DFT results

* Ta3Nb4Fe [P4/mmm], spins ferromagnetic: mBEEF (remark: doubtful: it includes the strain energy of another functional's geometry) E_form -0.01 eV atom⁻¹
* Cd4Te2SSe [Cm]: r2SCAN E_form -0.64 eV atom⁻¹